DFT results

F4 Ga1 In1 [C2/c]; r²SCAN; lowest optical phonon frequency at Γ (imaginary shown as negative): 14.52 cm-1
Ca2 O3 Sr1 [P$\bar{3}$m1], at a pressure of 12 GPa; PBEsol; lowest optical phonon frequency at Γ (imaginary shown as negative): 140.3 cm-1; direction-averaged optical dielectric constant: 3.954; n$_{∞}$ (orientational average): 1.988; n$_{e}$ − n$_{o}$: 0.003
chalcopyrite CdGeAs$_{2}$, +3% uniaxial deformation along [110]; r²SCAN; lowest optical phonon frequency at Γ (imaginary shown as negative): 47.11 cm-1
Mn2InGa2 [Cmmm]; r²SCAN (remark: not the ground state; doubtful); lowest optical phonon frequency at Γ (imaginary shown as negative): 64.77 cm-1
H3SBr [R3m], +1.5% uniaxial strain along [1-100]; PET-OMat-S+D3(BJ) (machine-learned potential); lowest optical phonon frequency at Γ (imaginary shown as negative): 117.9 cm-1
Ba3 Cu2 O5 S2 Sc2 [I4/mmm], -1.5% uniaxial deformation along [001]; r2SCAN+D3(BJ)-ATM; lowest optical phonon frequency at Γ (imaginary shown as negative): 45.81 cm-1; direction-averaged optical dielectric constant: 5.386; n$_{∞}$ (orientational average): 2.321
rock-salt HfC [Fm-3m], +1% biaxial strain in the (111) plane; HISS+SOC; lowest optical phonon frequency at Γ (imaginary shown as negative): 388.8 cm-1
Mn1 Ni5 P1 [P4/mmm]; PBEsol; lowest optical phonon frequency at Γ (imaginary shown as negative): 154.1 cm-1
SrCaAu2 [Fm-3m]; optPBE-vdW; lowest optical phonon frequency at Γ (imaginary shown as negative): 49.32 cm-1
O3 Sr1 Ti1 [R$\bar{3}$c]; PBEsol; lowest optical phonon frequency at Γ (imaginary shown as negative): -62.66 cm-1
NbAsS [Immm], on the lattice of NbPS; r²SCAN; lowest optical phonon frequency at Γ (imaginary shown as negative): 99.59 cm-1
F6 Mg1 Ta1 [Fm$\bar{3}$m]; PBEsol; lowest optical phonon frequency at Γ (imaginary shown as negative): 37.29 cm-1
Br4 Cr1 Rb2 [I4/mmm]; HISS; lowest optical phonon frequency at Γ (imaginary shown as negative): 33.58 cm-1
defect chalcopyrite CdAl$_{2}$Se$_{4}$ [I$\bar{4}$]; r²SCAN; lowest optical phonon frequency at Γ (imaginary shown as negative): 66.77 cm-1; direction-averaged optical dielectric constant: 5.529; n$_{∞}$ (orientational average): 2.351; n$_{e}$ − n$_{o}$: -0.022
TaVSn2 [I4mm]; r²SCAN; lowest optical phonon frequency at Γ (imaginary shown as negative): 67.66 cm-1
Ag1 Ca1 Se4 Sr1 Y1 [P2/m], (001) in-plane biaxial strain of -0.8%; r²SCAN; lowest optical phonon frequency at Γ (imaginary shown as negative): 16.03 cm-1; direction-averaged optical dielectric constant: 6.130; n$_{∞}$ (orientational average): 2.476